formula  space group  system  measured  method  remark  calculated E_gap [eV]
SrBaTi2O6  P4/mmm  on the lattice of SrBaHf2O6  Ba0.5Sr0.5TiO3 (alloy, Pm-3m): optical gap = 3.05 eV (film, spin-coated at 5500 rpm on Si, annealed at 850 C, Tauc plot from reflectance)  HSE06  -  2.69
CsLaS2  R-3m  -  -  HSE06@PBE  -  3.31
Mo2NbTaP4  Pmm2, no. 25  -  -  PBE  -  0.00
Mg2SnSiO6  R3  -  -  HSE03  -  5.08
CoFeCrScO6  R3, no. 146  -  -  r²SCAN  -  1.05
GaY2As3  Cmcm  at 6 GPa  -  RPBE  -  0.00
AlAg  Cmmm  on the lattice of IrAg  -  revPBE  -  0.00
Nb2LiCsS6  R32, no. 155  -  -  PBE0@PBE  doubtful: the gap is so narrow that the bands may be crossed or inverted  0.03